Computed values

Co6Ge2B (Amm2) was studied in r2SCAN meta-GGA, where its specific surface energy of the easiest face in its most favourable termination equals 1.16 J m⁻² and its work function of the most stable termination of the lowest-energy surface equals 4.87 eV.

Within r²SCAN+rVV10, BaLa2SbTe2 (P-3m1) is found to have a specific surface energy of the easiest face in its most favourable termination of 0.55 J m⁻² and a work function of the most stable termination of the lowest-energy surface of 2.78 eV.

Within r²SCAN+rVV10, CuGa3O5 (P21/m) is found to have a specific surface energy of the easiest face in its most favourable termination of 0.88 J m⁻².

Within r2SCAN meta-GGA, cesium manganese nitride (CsMnN2) (Cmce) is found to have a specific surface energy of the easiest face in its most favourable termination of 0.13 J m⁻² and a work function of the most stable termination of the lowest-energy surface of 1.63 eV.

Within r2SCAN meta-GGA, barium lanthanum aluminum silicide (BaLa4Al3Si7) (P-6m2) is found to have a specific surface energy of the easiest face in its most favourable termination of 0.64 J m⁻² and a work function of the most stable termination of the lowest-energy surface of 3.03 eV.

Within r2SCAN meta-GGA, zirconium selenide (Zr2Se) (Pnnm) is found to have a specific surface energy of the easiest face in its most favourable termination of 0.84 J m⁻² and a work function of the most stable termination of the lowest-energy surface of 3.61 eV.

Within r²SCAN+rVV10, strontium lanthanum oxide (Sr3La4O3) (I4/mmm) is found to have a specific surface energy of the easiest face in its most favourable termination of 0.66 J m⁻² and a work function of the most stable termination of the lowest-energy surface of 3.01 eV.

Ba2LaAc2AsS4 (I4/mmm) was studied in r2SCAN meta-GGA, where its specific surface energy of the easiest face in its most favourable termination equals 0.35 J m⁻² and its work function of the most stable termination of the lowest-energy surface equals 1.25 eV.

Rb2Zr9Ru12Al5Sb2 (P-4m2) was studied in r2SCAN meta-GGA, where its specific surface energy of the easiest face in its most favourable termination equals 0.07 J m⁻² and its work function of the most stable termination of the lowest-energy surface equals 1.47 eV.

Within r2SCAN meta-GGA, Ba2Sr4Y3W6N18 (Immm) is found to have a specific surface energy of the easiest face in its most favourable termination of 0.49 J m⁻² and a work function of the most stable termination of the lowest-energy surface of 0.91 eV.

Ac2AsSe (Fd-3m) was studied in r2SCAN meta-GGA, where its specific surface energy of the easiest face in its most favourable termination equals 0.60 J m⁻² and its work function of the most stable termination of the lowest-energy surface equals 2.21 eV.

manganese aluminum boride (Mn4AlB4) (Immm) (element: Al) was studied in r2SCAN meta-GGA, where its specific surface energy of the easiest face in its most favourable termination equals 1.62 J m⁻², its work function of the most stable termination of the lowest-energy surface equals 4.02 eV and its top-view Al coverage of the most stable facet equals 88 %.